Calculated properties

[hybrid DFT (HSE06)] monoclinic HfO2 (P21/c), complex of Al on the Hf site and Si on the Hf site, charge 0, spin 1/2, about C1 symmetry, nucleus: Hf with 7 O at 2.03 to 2.32 Å, 2.14 Å from the atom with the most spin (remark: a lower, rearranged state exists): spin-up minus spin-down electron count in the atom's Voronoi cell = -0.005 electrons, d-projected spin magnetization within the atom's PAW sphere = -0.004 electrons